orthorhombic barium nickel fluoride (BaNiF₄) in Cmc2₁, No. 36, (010) slab, film thickness 7.2 Å; DFT-r2SCAN; ionization potential 6.65 eV
trigonal Al₂Cs₂O₇Sb₂ in P3̄m1, No. 164, (101̄1) slab, film thickness 8.7 Å; BLYP; ionization potential 4.15 eV
monoclinic Ge₅Si in C2/m, No. 12, (001) slab, H-passivated thin film, t = 10.2 Å; DFT (LDA); ionization potential 4.77 eV
ordered W₀.₆Mo₀.₄S₂, neutral antisite W on the Mo sublattice (W_Mo) (site 1 of 2) in a sheet, cell size N_atoms = 30; DFT-r2SCAN; ionization potential 5.97 eV
BaZnP, (010) film, about 12 Å thick (on the ordered crystal's own axes), with Hg for the outermost Zn; DFT-r2SCAN; ionization potential 3.19 eV
monoclinic F₄LiMn in P2₁/c, No. 14, (010) slab, film thickness 7.0 Å; LDA+U; ionization potential 8.29 eV
BrHHfSe, neutral vacant Hf site (Va_Hf) in a sheet, cell size N_atoms = 36; DFT-PBEsol (remark: doubtful); ionization potential 6.24 eV
Zn3S2Te in P63mc, (10-10) surface, 10.3 Å film; optPBE-vdW; ionization potential 4.72 eV